Simulation summary

gaseous GeF4(py), name: tetrafluoro(pyridine)germanium; G0W0@ωB97X-D3(BJ)//ωB97X-D3(BJ) (remark: not checked against measurements); binding energy of occupied level 20 (counted from the highest, with levels of like energy grouped): 22.0 eV; binding energy of occupied level 21 (counted from the highest, with levels of like energy grouped): 25.6 eV; binding energy of occupied level 22 (counted from the highest, with levels of like energy grouped): 26.6 eV; binding energy of occupied level 23 (counted from the highest, with levels of like energy grouped): 30.8 eV; binding energy of occupied level 24 (counted from the highest, with levels of like energy grouped): 35.2 eV; binding energy of occupied level 25 (counted from the highest, with levels of like energy grouped): 36.0 eV
gaseous Zn(OH)(iPr-amd), name: (N,N'-diisopropylacetamidinato)(hydroxo)zinc; G0W0@ωB97X-D3(BJ)//ωB97X-D3(BJ) (remark: not checked against measurements); binding energy of occupied level 20 (counted from the highest, with levels of like energy grouped): 16.4 eV; binding energy of occupied level 21 (counted from the highest, with levels of like energy grouped): 16.9 eV; binding energy of occupied level 22 (counted from the highest, with levels of like energy grouped): 17.0 eV; binding energy of occupied level 23 (counted from the highest, with levels of like energy grouped): 17.6 eV; binding energy of occupied level 24 (counted from the highest, with levels of like energy grouped): 18.9 eV; binding energy of occupied level 25 (counted from the highest, with levels of like energy grouped): 20.3 eV
gaseous Al(MeCp)Me2, name: dimethyl(methylcyclopentadienyl)aluminium; G0W0@ωB97X-D3(BJ)//ωB97X-D3(BJ) (remark: not checked against measurements); binding energy of occupied level 20 (counted from the highest, with levels of like energy grouped): 27.4 eV
gaseous GaMe2(acac), name: (acetylacetonato)dimethylgallium; G0W0@ωB97X-D3(BJ)//ωB97X-D3(BJ) (remark: not checked against measurements); binding energy of occupied level 20 (counted from the highest, with levels of like energy grouped): 21.5 eV; binding energy of occupied level 21 (counted from the highest, with levels of like energy grouped): 22.9 eV; binding energy of occupied level 22 (counted from the highest, with levels of like energy grouped): 24.2 eV; binding energy of occupied level 23 (counted from the highest, with levels of like energy grouped): 25.0 eV; binding energy of occupied level 24 (counted from the highest, with levels of like energy grouped): 25.0 eV; binding energy of occupied level 25 (counted from the highest, with levels of like energy grouped): 25.2 eV